Calculated properties

compound  symmetry  functional  optical birefringence at λ = 589 nm (provided ħω is below the direct bandgap)  index of refraction at λ = 589 nm (if hν is below the direct bandgap)
Rb6(TeO3)TeF2  R3m  r2SCAN with independent particles and HSE06's gap, at 589 nm  0.089  1.88
RbScS2  R-3m  r2SCAN with independent particles and HSE06's gap, at 589 nm  0.161  2.36